* NaVO2 in P2/c, No. 13: PBEsol average of the 4 shortest interatomic distances from the V site 2.004 angstrom